First-principles data

Within DFT-r2SCAN, FeAgZn2 (space group R-3m, rhombohedral) is found to have a minimum iron–zinc bond distance d_min of 2.61 Å and a shortest Ag–Ag bond length of 2.74 Å.